Computed values

With r2SCAN, we obtain for Li3La2N3 in R-3m a shear modulus of 67.2 GPa and a tensile modulus of 167 GPa.